Calculated properties

When Zn$_{2}$Ag$_{2}$TeO$_{6}$ (C2/m) is calculated with r2SCAN, the calculated electronic band gap is 1.11 eV.
When a neutral Ga vacancy defect (next to 3 Au and 7 Cu) in intermetallic Au$_{3}$Cu$_{7}$Ga$_{4}$ (P$\bar{1}$) (28-atom host supercell) is calculated with r2SCAN, the average outward displacement of the defect's nearest neighbors is -0.094 Å and the largest host-atom relaxation distance is 0.724 Å.
We ran PBEsol on a (001)-oriented surface of cesium oxide (CsO$_{3}$) (P2$_{1}$/c) (slab thickness = 3.9 Å) and found that its mean distance to the closest neighbouring atom is 1.754 Å, its slab thickness between the outermost nuclei is 2.108 Å and its shortest interatomic distance is 1.347 Å.
We ran HSE06 on P substituting for Te in In4BiTe2 (I41/amd) (1 in 8) (remark: doubtful: it includes the strain energy of another functional's geometry) and found that its ΔE$_{sub}$ is 0.78 eV.